Computed values

According to transition-state theory on PBE0-D3(BJ) on r²SCAN+rVV10 geometries, one Kr atom in hydrogenated amorphous silicon carbonitride (a-SiCN:H, 39 at.% H, Si₃₆N₂₂C₂₈H₅₄ cell) (remark: not checked against measurements; the glass is a bond-switching model; uncertain by an order of magnitude or more; a real film may be far more permeable) has a log10 of the permeability in mol/(m s Pa) (dilute gas, 25 °C, median over 5 cells) of -28.8, a log10 of the permeability in mol/(m s Pa) (dilute gas, 200 °C, median over 5 cells) of -23.5 and a log10 of the permeability in mol/(m s Pa) (dilute gas, 400 °C, median over 5 cells) of -20.7. At the r²SCAN+rVV10 level, the reaction Si-O + H2O → Si-OH + H-O of one molecule with one Si-O bond in organosilicate glass (SiCOH) with 25% of its bridges as Si-CH₂-Si (Si₃₂C₁₆O₄₈H₃₂ model) (at one 1.63 Å bond picked for a low transition state, with the attacked Si bonded to 3 O and 1 C, and the leaving O to 2 Si at an angle of 138° to the bond) (remark: not checked against measurements; the glass is a bond-switching model) shows an energy of the molecule beside the bond before it reacts (relative to the free gas and the empty glass) of -0.53 eV.